Calculated properties

| Formula | Symmetry | Case | Functional | Result |
|---|---|---|---|---|
| Sr2NiGe | R3m | (11-20) surface plane, 6.3 Å thick layer | HSEsol | work function 2.78 eV |
| Ca2Pd4SnGe3 | C222 | Ga_Ge (4-fold site), 1 out of 9 | mBEEF | density of states within about 0.4 eV of the Fermi level 0.441 states/eV per atom |